Computed values

| crystal | space group | theory | static refractive index n(0) | ion-clamped dielectric constant | long-wavelength birefringence | photon energy at which the direct absorption coefficient reaches 1 μm⁻¹ [eV] | computed absorption onset relative to the band gap [eV] | photon energy at which the direct absorption coefficient reaches 10 μm⁻¹ [eV] |
|---|---|---|---|---|---|---|---|---|
| RbOsO3 | No. 194 | r²SCAN shifted to the HSE06 gap | 2.50 | 6.23 | 1.451 | 2.19 | 0.08 | 2.21 |